Calculated properties

r2SCAN+U predicts that SnCrO4 in P21/c (at 300 K) has a size of cubic forces relative to harmonic forces in per cent for classical thermal motion of 13, a percentage contribution of four-phonon processes to the scattering of heat-carrying phonons of 3 and a Wigner coherence term as a percentage of total κ_L of 2.
r2SCAN+U gives Co2(TeO3)F2 in Pnma a magnetization M of 0.00 Bohr magnetons per atom.
r2SCAN+rVV10 predicts that In2AuCuTe4 in I-4 (at 300 K) has a size of cubic forces relative to harmonic forces in per cent for classical thermal motion of 23, a percentage contribution of four-phonon processes to the scattering of heat-carrying phonons of 31 and a Wigner coherence term as a percentage of total κ_L of 10.
r2SCAN+U gives CoSnB2O6 in R-3 an energy above the ground-state hull of 0.0 meV per atom, a crystal density of 5.08 g/cm^3 and a formation energy with SOC of -2.213 eV per atom.
r2SCAN meta-GGA gives IrMgO4 in Pnc2 a shortest Ir–O distance of 1.87 Å and a shortest Mg–O distance of 2.01 Å.
r2SCAN meta-GGA predicts that ZrMg2BiO6 in R3 has an average on-site harmonic force constant for bismuth of 270 N/m, an average on-site harmonic force constant for magnesium of 157 N/m, an average on-site harmonic force constant for zirconium of 319 N/m and an average on-site harmonic force constant for oxygen of 165 N/m.
r2SCAN + spin-orbit coupling predicts that holes in AgNbO3 in Pm-3m has a max. power factor/τ (T = 300 K) of 31 ×10¹⁰ W/(m K² s), a max. power factor/τ (T = 600 K) of 68 ×10¹⁰ W/(m K² s) and a max. power factor/τ (T = 900 K) of 78 ×10¹⁰ W/(m K² s).
r2SCAN meta-GGA gives ferroelectric TaLiO3 in R3c (at 300 K) a size of cubic forces relative to harmonic forces in per cent for classical thermal motion of 15, a percentage contribution of four-phonon processes to the scattering of heat-carrying phonons of 7 and a Wigner coherence term as a percentage of total κ_L of 6.
r2SCAN+rVV10 gives BaSiSe3 in C2/m a shortest Si–Se distance of 2.22 Å and a shortest Ba–Se distance of 3.34 Å.
HSE06 hybrid DFT predicts that hole-type charge carriers in Bi2DyO4I in P4/mmm has a S (300 K, doping 1e+18 cm⁻³) of 600 μV K⁻¹, a S (300 K, doping 1e+19 cm⁻³) of 401 μV K⁻¹, a S (300 K, doping 1e+20 cm⁻³) of 204 μV K⁻¹ and a S (300 K, doping 1e+21 cm⁻³) of 51 μV K⁻¹.
r2SCAN meta-GGA predicts that K3TaF8 in P63mc (remark: without LO-TO splitting) has a highest optical phonon frequency at Γ of 635 cm⁻¹.
r2SCAN meta-GGA gives melilite-type ZnSr2Ge2OS6 a frequency of the most intense Raman mode of 391 cm⁻¹, an area percentage of the strongest Raman peak of 43, a scattering efficiency of the strongest Raman line of 740 ×10⁻⁹ per cm per sr, a combined scattering efficiency of all Raman-active modes of 1700 ×10⁻⁹ per cm per sr and a mean ε_∞ of 4.49.